SnLa2SrO6 [R3], at 4 GPa
functional: r2SCAN+SOC
volume per atom: 15 Å3/atom

CaGa2SiP4 [I-42m]
functional: SevenNet-0 (machine-learned potential)
C11: 94.62 GPa
C12: 56.64 GPa
C13: 52.43 GPa
C33: 48.24 GPa
C44: 24.01 GPa
highest Γ-point phonon frequency of the simulation cell: 436.8 cm^-1

CaGeN [P4/nmm], uniaxial [001] strain of +3%
functional: GGA-PBEsol
remark: without LO-TO splitting
highest phonon wavenumber at q = 0 (without LO–TO splitting): 682 cm^-1

Pt3Pd3La4Y2 [I4/mmm], same cell size and shape as Ca2La4Pd3Pt3
functional: r²SCAN
average nearest-neighbor distance ⟨dNN⟩: 3.088 Å
⟨dNN⟩ (Y site, 14-fold coordination): 3.267 Å

Nb5TaTe6 [P-62m]
functional: r²SCAN
volume per atom: 22 Å3/atom

PbCdSn2Te4 [C2/m]
functional: DFT-LDA
formation energy: -0.3 eV per atom

PtLa2 [I4/mcm]
functional: r2SCAN+rVV10
formation energy: -0.8 eV per atom

Zr3Nb [Pmm2]
functional: WC
D(E) averaged from about 0.2 eV below to about 0.2 eV above EF: 1.177 states/eV per atom
mean Fermi velocity ⟨vF⟩: 3.451 10⁵ m/s